* intermetallic HfTiNi₄ (F-43m), neutral point defect Hf(Ti), 24-atom cell: DFT (LDA) electronic DOS in a window of about ±0.4 eV centered on the Fermi energy 1.012 states/eV per atom